Computed values

With r2SCAN, we obtain for B trapped at a vacancy of Ti in TiSi₂ (titanium disilicide) (Cmcm) (B coordination: 3 Si + 3 Ti, off-lattice host Si) (remark: not checked against measurements) an interstitial B–vacancy binding energy without zero-point correction (positive = attractive) of 0.76 eV and an interstitial B–vacancy binding energy including zero-point energy (positive = attractive) of 0.80 eV.